Within r2SCAN+rVV10 with HSE06 band edges, C2/m As2Te3(001) on P-3m1 La2O3(01-11) is found to have a valence offset (film less substrate) of 1.72 eV and a conduction offset (film less substrate) of -2.89 eV.
Within r²SCAN, Si(001) contacted by NiSi, with Pt segregated at the interface is found to have an interface energy of 0.97 J/m².
the I4/mcm TlInTe2(100)/P21/c La2Si2O7(100) interface was studied in r2SCAN+rVV10, where its work of separation equals 0.32 J/m², its shortest distance across equals 2.51 Å and its interface dipole equals 1.29 eV.
Within r2SCAN+rVV10 with HSE06 band edges, ML α-In2Se3 (tetrahedral In down) in contact with Sn(100) (remark: this method failed a lab check: a barrier's change between two contacts, against spectra) is found to have an electron barrier of 0.269 eV and a hole barrier of 1.269 eV.
Er2Pt on AlN(0001) was studied in r2SCAN with HSE06 band edges (remark: this method failed its lab check; 4f levels left out), where its electron barrier equals 2.67 eV and its hole barrier equals 2.94 eV.
Within r2SCAN+rVV10, BL Sn2Bi2Se5 is found to have a normal stiffness of 32.7 GPa/nm, a shear stiffness of 16.5 GPa/nm and a gap between the layers' outermost nuclei of 2.764 Å.
Within r2SCAN with HSE06 band edges, a Cu3Os/Al2O3 stack (remark: a learned potential made the glass; doubtful) is found to have a hole barrier of 4.267 eV.
I-42d CuAlS2(110) on F-43m BeSe(110) was studied in HSE, where its valence offset (film less substrate) equals 0.09 eV.
P-4m2 Ga2AsP(100) [zincblende (110)] on P-4m2 AlGaAs2(100) [zincblende (110)] was studied in r2SCAN+rVV10 (remark: not checked against measurements), where its valence offset (film less substrate) equals 0.06 eV and its conduction offset (film less substrate) equals 0.08 eV.
Within r2SCAN+rVV10, P-3m1 Ta2C(0001) on P-31m BaSb2O6(10-11) (remark: this method failed a lab check: work of separation) is found to have a work of separation of 3.82 J/m².
Within r2SCAN+rVV10, the P4/mmm CoPt(101)/C2/m TaAs2(10-1) interface is found to have a work of separation of 2.23 J/m², a shortest distance across of 2.35 Å and a contact potential of 0.14 eV.
Within r2SCAN+rVV10, the Im-3m W(110)/Cmcm La3TaO7(001) interface (remark: this method failed a lab check: work of separation) is found to have a work of separation of 1.83 J/m².
Within r2SCAN+rVV10, I4/mcm Ta5Si3(101) on Pm-3m ScAl3(111) is found to have a work of separation of 3.09 J/m², a shortest distance across of 2.62 Å and a contact potential of -0.12 eV.
an Y3Pd/Al2O3 stack was studied in r2SCAN with HSE06 band edges (remark: a learned potential made the glass; doubtful), where its hole barrier equals 4.924 eV.
amorphous AlSmO3 on 4H-SiC was studied in r2SCAN with hybrid band edges (remark: a learned potential made the glass; this method failed a lab check: barrier for electrons; 4f levels left out), where its electron barrier equals 0.73 eV.
Fm-3m Al(110) on Fm-3m Fe3Si(110) was studied in r2SCAN+rVV10, where its work of separation equals 3.15 J/m², its shortest distance across equals 2.44 Å and its contact potential equals -0.64 eV.
P-4m2 CdZnTe2(001) [zincblende (100)] on F-43m InAs(100), fit 3 was studied in r2SCAN+rVV10 with dielectric-dependent hybrid r2SCAN band edges (remark: not checked against measurements), where its valence offset (film less substrate) equals -0.02 eV and its conduction offset (film less substrate) equals 1.50 eV.
Within r2SCAN+rVV10, Pnma Ni2Ge(100) on Fm-3m Cu(110) is found to have a work of separation of 3.01 J/m², a shortest distance across of 2.35 Å and a contact potential of 0.30 eV.
Within r2SCAN with HSE06 band edges, RhAs on 4H-SiC(0001) (remark: this method failed its lab check) is found to have an electron barrier of 1.28 eV and a hole barrier of 1.86 eV.
Pm-3m ZrIr3(111) on P63/mmc MoTe2(0001) was studied in r2SCAN+rVV10 (remark: this method failed a lab check: work of separation), where its work of separation equals 1.43 J/m².
GaN(000-1) contacted by VPd3 was studied in r²SCAN, where its interface energy equals 1.22 J/m².
Ge in place of Ga at the interface of Al(001) on GaAs(001), ending in As (1.56×10¹⁴ per cm²) was studied in HSE (remark: an idealized interface; the same calculation in r2SCAN failed its lab check on Si and Ge), where its energy relative to the main interface site (in place of Ga, in the interior of GaAs) equals 0.70 eV, its energy relative to the main interface site (in place of Ga, in the fourth atomic layer of GaAs) equals 0.28 eV and its energy relative to the main interface site (in place of Ga, in the second atomic layer of GaAs) equals 0.00 eV.
Within r2SCAN+rVV10 with HSE06 band edges, Pmc21 ScAlN2(100) [wurtzite (11-20)] on P-4m2 CdZnTe2(100) [zincblende (110)] is found to have a valence offset (film less substrate) of -0.63 eV and a conduction offset (film less substrate) of 2.05 eV.
Within r2SCAN+rVV10, Pd(001)/Na2O(111) (remark: this method failed a lab check: a work of adhesion's change between two substrates) is found to have a work of separation of 0.76 J/m², a work of adhesion (at most twice the metal's surface energy) of 0.76 J/m² and a contact angle of 129 degrees.